Computed values

Calculations on an O atom (bonded to 1 In, 1 Ga and 2 Zn; 2.99 Å from the defect) at an O vacancy holding two H (charge 0; as two H on metals; the missing O was bonded to 2 In and 2 Zn; nearest metals Zn at 2.0 Å, In at 2.1 Å, In at 2.2 Å, Zn at 2.5 Å and Zn at 3.4 Å) in a-InGaZnO (In:Ga:Zn = 2:1:1) with r2SCAN meta-GGA (remark: such values missed their lab check; a learned potential made the glass) yield a ¹⁷O quadrupole coupling constant (C_Q) of -1.18 MHz and a quadrupolar asymmetry parameter ηQ of 0.54.
Calculations on an O atom (bonded to 1 In and 2 Ga; 2.69 Å from the defect) at an O vacancy holding one H (charge +1; as H on metal; the missing O was bonded to 2 In and 1 Zn; nearest metals Zn at 2.1 Å, In at 2.1 Å, In at 2.1 Å, Ga at 3.0 Å and Zn at 3.5 Å) in a-InGaZnO4 cooled at a rate of 3 × 10¹² K/s with r2SCAN meta-GGA (remark: such values missed their lab check; a learned potential made the glass) yield a ¹⁷O quadrupole coupling constant (C_Q) of 4.58 MHz and a quadrupolar asymmetry parameter ηQ of 0.54.
With r2SCAN meta-GGA, we obtain for an O atom (bonded to 4 In; 3.53 Å from the defect) at an O vacancy holding one H (charge +1; as H on metal; the missing O was bonded to 3 In; nearest metals In at 2.1 Å, In at 2.3 Å, In at 2.5 Å, In at 3.1 Å and In at 3.2 Å) in a-In-Zn-O (cation ratio In:Zn = 5:1) (remark: such values missed their lab check; a learned potential made the glass) a ¹⁷O quadrupole coupling constant (C_Q) of 3.05 MHz and a quadrupolar asymmetry parameter ηQ of 0.64.
With LAK on r2SCAN geometries, we obtain for an O atom (bonded to 3 Ga at 1.83 to 2.05 Å) in glassy Ga2O3 (quenched structure 3, no defects) (remark: such values missed their lab check; a learned potential made the glass; the sign means little, as η is near 1) a ¹⁷O quadrupole coupling constant (C_Q) of -2.39 MHz.
With r2SCAN with semicore states, we obtain for an O atom (bonded to 3 In and 1 Zn at 1.98 to 2.17 Å) in a-InGaZnO (In:Ga:Zn = 3:1:2) (quenched structure 6, no defects) (remark: such values missed their lab check; a learned potential made the glass) a ¹⁷O quadrupole coupling constant (C_Q) of 1.05 MHz.
Calculations on an O atom (bonded to 1 In and 2 Ga at 1.86 to 2.16 Å) in a-InGaZnO (In:Ga:Zn = 2:2:1) (quenched structure 4, no defects) with LAK on r2SCAN geometries (remark: such values missed their lab check; a learned potential made the glass) yield a ¹⁷O quadrupole coupling constant (C_Q) of 4.61 MHz.
Calculations on an O atom (bonded to 2 In and 2 Zn; 3.92 Å from the defect) at an O vacancy (charge +2; the missing O was bonded to 1 In and 2 Zn; nearest metals Zn at 2.2 Å, Zn at 2.3 Å, In at 2.4 Å, Zn at 3.1 Å and In at 3.1 Å) in amorphous In-Ga-Zn oxide (In:Ga:Zn = 2:1:3) with r2SCAN meta-GGA (remark: such values missed their lab check; a learned potential made the glass; the sign means little, as η is near 1) yield a ¹⁷O quadrupole coupling constant (C_Q) of -2.53 MHz and a quadrupolar asymmetry parameter ηQ of 0.92.
With r2SCAN meta-GGA, we obtain for an O atom (bonded to 2 In, 1 Ga and 1 Zn; 2.44 Å from the defect) at an O vacancy (charge 0; the missing O was bonded to 2 Ga and 1 Zn; nearest metals Ga at 1.4 Å, Ga at 1.7 Å, Zn at 2.0 Å, Zn at 3.0 Å and In at 3.2 Å) in amorphous In-Ga-Zn oxide (In:Ga:Zn = 2:1:2) (remark: such values missed their lab check; a learned potential made the glass) a ¹⁷O quadrupole coupling constant (C_Q) of -3.85 MHz and a quadrupolar asymmetry parameter ηQ of 0.34.
Calculations on an O atom (bonded to 1 Ga and 2 Zn at 1.82 to 1.95 Å) in a-InGaZnO (In:Ga:Zn = 5:1:3) (quenched structure 1, no defects) with HSE06 on r2SCAN geometries (remark: such values missed their lab check; a learned potential made the glass) yield a ¹⁷O quadrupole coupling constant (C_Q) of 4.64 MHz.
Calculations on an O atom (bonded to 2 In and 1 Ga at 1.80 to 2.20 Å) in a-InGaZnO (In:Ga:Zn = 1:3:2) (quenched structure 5, no defects) with r2SCAN meta-GGA (remark: such values missed their lab check; a learned potential made the glass) yield a ¹⁷O quadrupole coupling constant (C_Q) of 4.29 MHz and a quadrupolar asymmetry parameter ηQ of 0.29.
Calculations on an O atom (bonded to 2 Ga and 1 Zn; 3.37 Å from the defect) at interstitial H (charge -1; as a hydroxyl; nearest metals Zn at 2.5 Å, In at 2.6 Å, Zn at 2.6 Å, Zn at 2.9 Å and Zn at 3.0 Å) in a-InGaZnO (In:Ga:Zn = 1:1:2) with r2SCAN meta-GGA (remark: such values missed their lab check; a learned potential made the glass; it may ionize in a larger cell; metals trap two of the electrons, and in HSE06 such forms are almost never as stable as charge +1; includes a lasting rearrangement of the glass) yield a ¹⁷O quadrupole coupling constant (C_Q) of 4.95 MHz and a quadrupolar asymmetry parameter ηQ of 0.49.
Calculations on an O atom (bonded to 1 Ga and 3 Zn; 2.84 Å from the defect) at interstitial H (charge -1; as a hydroxyl; nearest metals Zn at 2.2 Å, Zn at 2.7 Å, In at 2.7 Å, Zn at 2.7 Å and Zn at 2.8 Å) in a-InGaZnO (In:Ga:Zn = 1:1:4) with r2SCAN meta-GGA (remark: such values missed their lab check; a learned potential made the glass; it may ionize in a larger cell; metals trap two of the electrons, and in HSE06 such forms are almost never as stable as charge +1) yield a ¹⁷O quadrupole coupling constant (C_Q) of -3.26 MHz and a quadrupolar asymmetry parameter ηQ of 0.20.
With r2SCAN meta-GGA, we obtain for an O atom (bonded to 3 In and 1 Ga at 2.11 to 2.19 Å) in a-InGaZnO (In:Ga:Zn = 4:1:1) (quenched structure 3, no defects) (remark: such values missed their lab check; a learned potential made the glass) a ¹⁷O quadrupole coupling constant (C_Q) of -2.35 MHz and a quadrupolar asymmetry parameter ηQ of 0.89.
Calculations on an O atom (bonded to 3 In; 3.55 Å from the defect) at an O vacancy holding one H (charge +1; as H on metal; the missing O was bonded to 3 In; nearest metals In at 1.8 Å, In at 2.1 Å, In at 3.5 Å, In at 3.6 Å and In at 3.6 Å) in a-In-Zn-O (cation ratio In:Zn = 2:1) with HSE06 on r2SCAN geometries (remark: such values missed their lab check; a learned potential made the glass; includes a lasting rearrangement of the glass; the sign means little, as η is near 1) yield a ¹⁷O quadrupole coupling constant (C_Q) of -4.97 MHz.
Calculations on an O atom (bonded to 1 In and 2 Ga; 3.26 Å from the defect) at interstitial H (charge +1; as a hydroxyl; nearest metals Ga at 2.5 Å, Ga at 2.6 Å, In at 2.7 Å, Ga at 2.7 Å and In at 2.9 Å) in a-In-Ga-O (cation ratio In:Ga = 1:2) with HSE06 on r2SCAN geometries (remark: such values missed their lab check; a learned potential made the glass; includes a lasting rearrangement of the glass) yield a ¹⁷O quadrupole coupling constant (C_Q) of 3.21 MHz.
Calculations on an O atom (bonded to 1 In and 3 Zn; 3.41 Å from the defect) at interstitial H (charge -1; as H on metal; nearest metals In at 1.8 Å, Zn at 2.2 Å, Zn at 2.5 Å, Zn at 3.2 Å and In at 3.3 Å) in a-InGaZnO (In:Ga:Zn = 5:1:6) with r2SCAN meta-GGA (remark: such values missed their lab check; a learned potential made the glass; usually not the lowest form at this charge) yield a ¹⁷O quadrupole coupling constant (C_Q) of 2.12 MHz and a quadrupolar asymmetry parameter ηQ of 0.53.